Calculated properties

Q: What does LAK on r2SCAN geometries give for an In atom (neighbours O at 2.10, 2.11, 2.11, 2.19 and 2.21 Å; nearest metal Ga at 3.12 Å; 5.01 Å from the defect) at an O vacancy (charge +1; the missing O was bonded to 3 In and 1 Ga; nearest metals In at 1.7 Å, Ga at 2.0 Å, In at 2.5 Å, In at 2.5 Å and Zn at 3.3 Å) in amorphous InGaZnO4 with a low mass density of 5.53 g cm⁻³ (remark: a learned potential made the glass; this form is never the stable one in HSE06)?
A: The s-projected atomic spin population (PAW sphere) is 0.005 electrons, the p component of the local spin magnetization in the PAW sphere is 0.002 electrons and the d contribution to the atomic spin moment inside the PAW sphere is 0.001 electrons.

Q: What does r²SCAN give for ScCd7 (Cmcm) (r2SCAN structure, axes a < c < b)?
A: The average Fermi velocity is 6.69 ×10⁵ m/s.

Q: What does r2SCAN+rVV10//rev-vdW-DF2 give for monoclinic WAl4 (Cm, monoclinic)?
A: The harmonic formation enthalpy at 298 K is -0.140 eV per atom.

Task: estimate the CCSD(T)//ωB97X-D3(BJ) result for gas-phase dissociative attachment (e + W(NH2)3 → NH2 + W(NH2)2⁻) (remark: not checked against measurements).
Answer: reaction threshold energy from thermochemistry at 0 K 3.24 eV

Task: estimate the ωB97X-D3(BJ) result for gaseous BOCl2⁺ (singlet, rearranged, cation of: dichlorooxoboron).
Answer: d(B–O) 1.258 Å and closest B-Cl distance 1.620 Å

Q: What does r2SCAN-D4//ωB97X-D3(BJ) give for the gas-phase ion-pair formation e⁻ + Ga(C5Me5)Me → GaMe⁺ + C5Me5⁻ + e⁻ (remark: not checked against measurements)?
A: The reaction threshold energy from thermochemistry at 0 K is 7.71 eV.

Q: What does r²SCAN give for the point defect Be_{Al} in alpha-aluminum fluoride?
A: The Be–F nearest-neighbour bond length for charge 0 is 1.55 Å, the magnitude of the Be displacement from its lattice site for defect charge 0 is 0.34 Å, the Be–F nearest-neighbour bond length for charge -1 is 1.76 Å and the magnitude of the Be displacement from its lattice site for defect charge -1 is 0.01 Å.

Task: estimate the transition-state theory on optB88-vdW//r2SCAN+rVV10 result for the reaction MoCl5 → MoCl5* (between the inhibitors) at a full inhibitor layer of butanal (bound by butanal → C4H7O* + ½ H2; 5.9 per nm²) on pristine Mo(110) (10 Pa gas pressure, 1.54 nm² cell) (remark: not checked against measurements; each molecule is taken to wait as the bound ion; from a constrained structure, not a true saddle; the adsorbed precursor is ionized, so this holds only at about one per cell; the inhibitors move aside, over an unknown barrier; the product can fall back, so it assumes a further step that takes 1 s; the top may be a constrained point on the way into the layer; with estimated vibrations).
Answer: log10 of the site-normalized net reaction rate in s⁻¹ at 250 °C, with competing channels neglected 0.1, log10 of the site-normalized net reaction rate in s⁻¹ at 400 °C, with competing channels neglected -2.3 and log10 of the site-normalized net reaction rate in s⁻¹ at 550 °C, with competing channels neglected -4.5

Task: estimate the RPBE//rev-vdW-DF2 result for H2(ads) on Al3Ta(110) with Al termination (remark: the same calculation in rev-vdW-DF2 missed its lab check).
Answer: adsorbate binding energy (negative = attractive) 0.01 eV

Task: estimate the rev-vdW-DF2 result for cyclo[CH2CH2CH2CH2CH2] adsorbed on N-terminated ε-TaN(10-11) (remark: this method missed its lab check on binding energies).
Answer: harmonic Gibbs free energy of adsorption at 10 Pa and 200 °C 0.44 eV, harmonic Gibbs free energy of adsorption at 10 Pa and 300 °C 0.69 eV and harmonic Gibbs free energy of adsorption at 10 Pa and 400 °C 0.93 eV

Q: What does RPBE at r2SCAN's lattice give for the point defect N_{i} in silicon (charge -1, C2 symmetry, local vibrational mode: the 2nd highest of 2)?
A: The harmonic wavenumber for a supercell of 64 lattice sites with single-k-point sampling is 660 cm⁻¹.

Task: estimate the binary-encounter-Bethe (BEB) theory on Hartree-Fock orbitals with an ωB97M-V threshold result for gaseous Fe(NO)2 (name: dinitrosyliron) (remark: not checked against measurements; its ionization threshold is unsure; Hartree-Fock's electronic state may differ from DFT's; spin-contaminated).
Answer: electron-impact total ionization cross section (TICS) at 70 eV 8.00 Å², electron-impact total ionization cross section (TICS) at 100 eV 8.33 Å², electron-impact total ionization cross section (TICS) at 200 eV 7.42 Å², electron-impact total ionization cross section (TICS) at 500 eV 4.84 Å² and electron-impact total ionization cross section (TICS) at 1000 eV 3.08 Å²

Q: What does r2SCAN+rVV10 give for monoclinic P21/c Hf0.5Zr0.5O2 with 6.25% cation-site Ga doping and 1.56% of O sites vacant for charge compensation (lattice-matched to the polar phase's (111) plane under +3% biaxial strain, own minimum-energy orientation, cation disorder from a single Hf15Zr15Ga2O63 SQS) (remark: not checked against measurements)?
A: The direction-averaged clamped-strain static permittivity is 21.2, the static κ normal to the film at fixed strain, with the long axis about 55° and the 2-fold axis about 55° off the film normal and the normal in the obtuse angle is 20.8, the orientationally averaged ε∞ is 4.79, the smallest principal static relative permittivity, strain-clamped is 18.5, the median principal value of the static relative permittivity tensor, constant strain is 20.4 and the largest principal static relative permittivity ε^S is 24.7.

Q: What does r²SCAN give for the asymmetric 35.4° grain boundary (1 -4 1)/(-11 -4 5) (Σ27) in CsCl-type RuAl?
A: The area-normalised excess volume is 0.39 Å, the closest Al-Al approach is 2.59 Å, the shortest Al-Ru contact is 2.34 Å and the closest Ru-Ru approach is 2.50 Å.

Q: What does GGA-PBEsol give for Hf0.5Zr0.5O2 in the tetragonal P42/nmc structure with Zn replacing 3.12% of the cations, charge-balanced by vacancies on 1.56% of the O sites (lattice-matched to the polar phase's (001) plane under 0% biaxial strain, own minimum-energy orientation, cation disorder from a single Zr16Hf15ZnO63 SQS) (remark: not checked against measurements)?
A: The orientationally averaged ε∞ is 5.30.

Q: What does r²SCAN give for wz-AlN with a cation-site B concentration of 12.5% (cell and ions relaxed to zero stress, single Al42B6N48 SQS cell)?
A: The basal-plane static dielectric constant at fixed strain is 8.50 and the εzz (static, z ∥ c) at constant strain is 9.86.

Task: estimate the transition-state theory on ωB97M-V//r2SCAN+rVV10 result for bis(ethylcyclopentadienyl)ruthenium adsorbed on a full inhibitor layer of (dimethylamino)trimethylsilane (bound by SiMe3(NMe2) + H* → SiC3H9* + C2H7N; 0.7 per nm²) on methylated amorphous SiO2 (a model of SiOCH), with 2.8 Si-CH3 and 1.4 OH per nm² (1.45 nm² cell, gas at 10 Pa) (remark: not checked against measurements; one patch of a glass that a learned potential made; the slab may have a lower form; with estimated vibrations).
Answer: log10(θ) at adsorption-desorption equilibrium for the intact molecule, 250 °C, reactions ignored -7.3

Q: What does CCSD(T)//ωB97X-D3(BJ) give for gaseous VO2F (name: fluorodioxovanadium) (remark: not checked against measurements; spin-contaminated)?
A: The vertical ionization energy is 12.05 eV and the adiabatic ionization potential is 11.55 eV.

Q: What does HSE give for the point defect P_{Si} in beta-silicon nitride (P63/m, hexagonal) (overall spin moment 0 μB when the defect charge is +1, 1 μB when it is 0) (remark: one charge is never the lowest (negative U); such energies were too low in their lab check)?
A: The vertical optical ionization energy, electron to the conduction band, initial charge state 0 is 3.00 eV and the vertical optical emission energy, defect to valence band, charge 0 before capture is 2.76 eV.

Q: What does r2SCAN-D4/SMD//B3LYP-D4 with no outer waters give for the aqueous conversion of [WOF(OH)2(H2O)2] (distorted octahedral, doublet) to [WOF(OH)2(H2O)] (trigonal bipyramidal, doublet) (balanced with H2O(l)) (remark: not checked against measurements)?
A: The ΔG⦵ at 25 °C is 10.8 kJ/mol.

Q: What does r2SCAN+rVV10 give for HfO2 in the polar orthorhombic Pca2_1 structure with Y replacing 6.25% and Ti replacing 3.12% of the cations, charge-balanced by vacancies on 1.56% of the O sites (cell and ions relaxed to zero stress, single Hf29Y2TiO63 SQS cell) (remark: not checked against measurements)?
A: The orientationally averaged ε∞ is 4.72.

Q: What does LAK on r2SCAN geometries give for an O atom (bonded to 1 In and 2 Ga; 3.76 Å from the defect) at interstitial H (charge -1; as a hydroxyl; nearest metals Ga at 2.4 Å, Ga at 2.5 Å, In at 2.7 Å, In at 2.7 Å and Ga at 2.7 Å) in amorphous In-Ga oxide (In:Ga = 1:1) (remark: such values missed their lab check; a learned potential made the glass; metals trap two of the electrons, and in HSE06 such forms are almost never as stable as charge +1; includes a lasting rearrangement of the glass)?
A: The ¹⁷O quadrupolar coupling constant C_Q is 6.00 MHz.

Task: estimate the r²SCAN result for half-Heusler MgPdSb (F-43m) (r2SCAN structure).
Answer: resistivity–mean free path product, constant-λ approximation 11.4 ×10⁻¹⁶ Ω m²

Task: estimate the RPBE on r2SCAN geometries result for an extra Mg atom in amorphous Cu50Ta50 (relaxed from the largest voids, mean over sites) (remark: not checked against measurements; a learned potential made the glass).
Answer: insertion energy relative to bulk Mg 0.77 eV and E_sol at the saddle point of the easiest hop, referenced to bulk Mg 2.06 eV

Q: What does rev-vdW-DF2 give for the surface reaction CH3CN_ads → CH2CN_ads + H_ads on single-crystal Cu(111)?
A: The C-H bond length in the transition state (breaking bond) is 1.90 Å, the imaginary frequency of the transition state (magnitude, rigid slab) is 620 cm⁻¹, the net Bader charge of the adsorbate at the transition state is -0.47 e and the ZPE(TS) − ZPE(reactant state) is -0.24 eV.

Task: estimate the DFT-LDA result for wurtzite AlN with Sc on 16.7% of the cation sites, with the dopants filling whole columns along c (stress-free, Al40Sc8N48 cell, uniform polarization reversal through the layered hexagonal structure) (remark: not checked against measurements).
Answer: ferroelectric switching barrier 125.7 meV per formula unit and energy difference between the reversed and initial states at fixed dopant positions 0.0 meV per formula unit

Task: estimate the PBE0-D3(BJ)//ωB97X-D3(BJ) result for the dissociation of ZrBr3 into ZrBr2 and Br in the gas phase (remark: not checked against measurements).
Answer: energy required to break the bond at T = 0 K 4.54 eV

Task: estimate the GGA-PBEsol result for antipolar orthorhombic (Pbca) ZrO2 with Sc on 6.25% of the cation sites and compensating vacancies on 1.56% of the O sites (clamped to the polar phase's (001) plane at 0% biaxial strain, in its own lowest orientation, one quasi-random Zr30Sc2O63 cell) (remark: not checked against measurements).
Answer: shortest pseudocubic lattice parameter 5.031 Å, median of the three pseudocubic lattice parameters 5.050 Å and longest edge of the pseudocubic cell 5.246 Å

Task: estimate the optB88-vdW//rev-vdW-DF2 result for the elementary step SiCl2CH3* → SiClCH3* + Cl* at the Co/Si-terminated (100) surface of CoSi (remark: not checked against measurements).
Answer: reaction energy for separately adsorbed reactants and products 0.17 eV

Task: estimate the transition-state theory on r2SCAN+rVV10 (no better than guessing on published processes) result for the initial uptake of RuO4 after the inhibitor 1,3-dimethylimidazol-2-ylidene (100 Pa; a layer with a one-molecule gap in each cell wherever it stays, which leaves SiO2 with none) on adsorbate-free TiN(100) paired with non-crystalline SiO2 bearing 4.1 OH per square nanometre (precursor gas at 10 Pa) (remark: this method missed its lab check on sticking probabilities; first steps on ideal surfaces, not a film's selectivity; one patch of a glass that a learned potential made; the limits are for a further step that takes 1 s or no time; the slab has a lower form; this approach missed its lab check on selectivity; uptake on SiO2 may be too high; uptake on TiN(100) may be too high).
Answer: lower bound on log₁₀(r_TiN(100)/r_SiO2) at 150 °C 11.3, lower bound on log₁₀(r_TiN(100)/r_SiO2) at 250 °C 10.0, lower bound on log₁₀(r_TiN(100)/r_SiO2) at 350 °C 9.1, upper end of the estimated range of log10 of the TiN(100)-to-SiO2 uptake rate ratio at 150 °C 23.4, upper end of the estimated range of log10 of the TiN(100)-to-SiO2 uptake rate ratio at 250 °C 22.0 and upper end of the estimated range of log10 of the TiN(100)-to-SiO2 uptake rate ratio at 350 °C 21.1

Task: estimate the r2SCAN+rVV10 result for the reaction Si-N + NH3 → Si-NH2 + H-N of one molecule with one Si-N bond in amorphous SiOCN with 11% H (modelled as Si40O40N18C10H14) (at one 1.8 Å bond picked for a low transition state, with the attacked Si bonded to 1 O, 2 N and 1 C, and the leaving N to 3 Si at angles of 111° and 131° to the bond, with the molecule beside it, before it reacts) (remark: the glass is a bond-switching model; other bonds change too).
Answer: d(Si–N) between the attacked and leaving atoms 1.81 Å, r(Si_attacked–N_molecule) 3.75 Å, distance between the N of the molecule and the transferred H 1.02 Å and d(N_leaving–H_transferred) 2.59 Å

Task: estimate the r2SCAN on r2SCAN+rVV10 geometries result for H⁺ attached to O at the 180° (010) DW in polar o-phase ZrO2 (Pca2_1) (no sign change of the tetragonal X2⁻ mode, polar layers in register, net charge +1, defect at fractional position (0.25, 0.25, 0.25) of the nonpolar parent, O site with CN = 4, wall area 54 Å² per defect, wall migration by the shift-inside path (O stays in its cation tetrahedron)) (remark: not checked against measurements; the proton changes its anion as the wall passes; a lower form on the path isn't counted; a well on the path isn't counted; uncorrected for its images' field, which can attract the wall; the defect changes its form as the wall passes).
Answer: energy barrier for the DW to step through the point defect, easy direction of motion 0.682 eV and domain-wall step barrier through the defect, harder direction 0.683 eV